First-principles data

Compound; Space group; Theory; Result
Tl2VI4Br2; C2/m; r2SCAN+U+rVV10; "first-neighbor distance r(V–Br) 2.38 Å; first-neighbor distance r(V–I) 2.77 Å; first-neighbor distance r(Tl–I) 3.47 Å"
Li4PaU3S8; R-3m, no. 166; r2SCAN meta-GGA; "first-neighbor distance r(Li–S) 2.71 Å; first-neighbor distance r(Pa–S) 2.77 Å; first-neighbor distance r(U–S) 2.79 Å"